compound, space group, case, theory, remark, result
InP, "F-43m, No. 216", "substitutional Si on the In site at the In core of a Lomer dislocation, Burgers vector 1/2⟨110⟩, line along ⟨110⟩, glide plane (001), core structure: 5/7 ring, one defect per 16.7 Å of line", HSE06 on r²SCAN geometries, "the same calculation in r2SCAN missed its lab check in Si; includes the potential of a charged line, which depends on the cell; the crystal between the cell's cores is strongly sheared", "dislocation binding energy for a Fermi level 0.59 eV above the valence band maximum, positive if attractive 1.50 eV; dislocation binding energy for a Fermi level 0.91 eV above the valence band maximum, positive if attractive 1.50 eV"
GaAs, F-43m, "Ni on Ga's site at the As core of the Frank partial of vacancy type, Burgers vector 1/3⟨111⟩, line along ⟨110⟩, fault plane (111), lowest core structure found, one defect per 16.0 Å of line", HSE06 on r²SCAN geometries, the same calculation in r2SCAN missed its lab check in Si, "defect–dislocation binding energy for q = 0, positive for attraction 0.97 eV"